Computed values

| Compound | Space group | Case | Method | Remark | Result |
|---|---|---|---|---|---|
| baddeleyite-type hafnium oxide | - | P_Hf center, total magnetization (μB): 0 for q = +1, 1 for q = 0, metastable minimum for q = +1 | DD-r2SCAN | one charge is never the lowest (negative U) | (+/0) CTL above the VBM 3.57 eV; (+/0) CTL below the CBM 3.01 eV |
| 3C-silicon carbide | F-43m | Li_Si center | DD-RSH-CAM | - | (+/0) CTL above the VBM 0.52 eV; (+/0) CTL below the CBM 1.93 eV; (0/-) CTL above the VBM 1.41 eV; (0/-) CTL below the CBM 1.03 eV; (-/2-) CTL above the VBM 1.87 eV; (-/2-) CTL below the CBM 0.57 eV |